Crystal & Space group & Case & Theory & Remark & Result \\
\hline
In$_{2}$Si$_{2}$O$_{7}$ & Fd-3m & point defect $\mathrm{Hg_{In}}$, 1-in-8 replacement & r²SCAN & - & unit cell dimension a 9.474 Å; average distance from the dopant site to its 2 nearest neighbors 2.151 Å; volume change per atom 1.032 % \\
GaAuMg$_{2}$Sr & I4mm & neutral point defect $\mathrm{Au_{Ga}}$, supercell size: 25 atoms, reference: pure elements & GGA-PBEsol & - & defect formation energy -0.71 eV \\
CaO$_{2}$ (010) & C2/c & film thickness 8.9 Å & HSE & - & average nearest-neighbor distance ⟨d$_{NN}$⟩ 1.746 Å; film thickness (nucleus to nucleus) 7.553 Å; shortest interatomic distance d$_{min}$ 1.451 Å \\
AlTa$_{3}$C$_{2}$ & P6$_{3}$/mmc & point defect $\mathrm{Ge_{C}}$, 1-in-16 replacement & r²SCAN+SOC & - & DOS within ~0.4 eV of E$_{F}$ 0.206 states/eV per atom \\
NbTa$_{2}$Hf$_{3}$C$_{6}$ & P-3m1 & point defect $\mathrm{Ti_{Hf}}$ (site 2 of 2), 1-in-9 replacement & vdW-DF2 & - & DOS within ~0.4 eV of E$_{F}$ 0.308 states/eV per atom \\
VTa$_{8}$ & I4/mmm & - & GGA-PBEsol & - & DOS within ~0.4 eV of E$_{F}$ 1.363 states/eV per atom \\
Nb$_{3}$ZrMg$_{4}$N$_{8}$ & R-3m & neutral point defect $\mathrm{N_{i}}$, supercell size: 32 atoms, reference: pure elements & MACE-MPA-0 (machine-learned potential) & doubtful & defect formation energy 2.71 eV \\
atokite (SnPd$_{3}$) & - & point defect $\mathrm{Au_{Pd}}$, 1-in-24 replacement & r²SCAN & - & substitution energy 0.40 eV \\
AlGa$_{2}$Y$_{6}$ (10-10) & P-62m & film thickness 20.2 Å & r²SCAN & - & average nearest-neighbor distance ⟨d$_{NN}$⟩ 2.993 Å; film thickness (nucleus to nucleus) 18.93 Å; shortest interatomic distance d$_{min}$ 2.873 Å \\
FeCoPt4Ni2 & I4/mmm & - & EAM (force field) & without LO-TO splitting & highest optical phonon frequency at Γ 243 cm⁻¹ \\
In$_{5}$Ag & - & (110) surface slab, approx. thickness 9 Å, Ga instead of the outermost In & HSE & - & theoretical band gap 0.00 eV \\
Al$_{2}$Ag$_{3}$Au$_{8}$ (010) & Cmmm & film thickness 7.5 Å & HSE12 & - & theoretical band gap 0.00 eV \\
Zr$_{2}$HfC$_{3}$ (10-10) & P-3m1 & film thickness 11.4 Å & WC & doubtful: it includes the strain energy of another functional's geometry & E$_{surf}$ 4.01 J m-2 \\
AgSbHF$_{5}$ & I4mm & - & GGA-PBEsol & - & m$_{e}$* 0.38 m_0 \\
YAcRb$_{2}$Se$_{4}$ & P2/m & - & DFT-LDA & - & theoretical widest band gap in the vicinity of the Fermi level 1.999 eV; theoretical energy of the lowest unoccupied state relative to the highest occupied state 1.999 eV \\
AlPd$_{5}$Sc$_{2}$ & Pbam & - & HSE & - & DOS within ~0.4 eV of E$_{F}$ 0.416 states/eV per atom \\